Computed values

According to scalar-relativistic MP2, a free pair of neutral boron and titanium atoms (lowest-energy electronic solution found, vs. two non-interacting atoms) (remark: not checked against measurements) has a pair interaction energy at an interatomic distance of 1.5 Å of -0.917 eV.
At the r²SCAN+rVV10 with HSE06 band edges level, an interstitial arsenic atom in 2H-molybdenum disulfide (P6₃/mmc) (remark: a lower state may be missing) shows a (+2/+1) thermodynamic transition level above the valence band edge of 0.46 eV, a (+2/+1) thermodynamic transition level below the conduction band edge of 1.02 eV, a (+1/−1) thermodynamic transition level above the valence band edge of 0.72 eV and a (+1/−1) thermodynamic transition level below the conduction band edge of 0.76 eV.
According to r2SCAN meta-GGA, nickel impurity at the CSL Σ5 (310)[001] symmetric tilt boundary in fcc rhodium (solute on the Rh site 2.9 Å away from the interface plane, boundary area of 0.91 nm² per solute atom) (remark: this method missed its lab check) has an E_seg vs. substitutional solute in bulk Rh (E_seg < 0: segregation favored) of -0.05 eV.
According to LC-ωPBE-D3(BJ)/SMD//B3LYP-D4, Si–O bond cleavage in Si(OH)₃-OSiH₃ (a cluster model of SiO₂) by H₂SO₄ in aqueous solution (associative mechanism, 3 additional explicit waters, preformed etchant complex at 1 mol/L) (remark: this method missed its lab check) has a ΔG(separated reactants → reactant complex) at 25 °C of 12.9 kJ mol⁻¹, a G_rel of the intermediate (adduct, 25 °C, separated reactants as reference) of 62.6 kJ mol⁻¹, a ΔG_TS2 relative to the free reactants (Si-O breaking, T = 25 °C) of 69.9 kJ mol⁻¹ and a Gibbs free energy of the product complex relative to the separated reactants at 25 °C of 38.5 kJ mol⁻¹.